HSE06, on the structure from r2SCANh predicts that Ti8O13 (R-3) has an electronic permittivity in HSE06 of 12.75.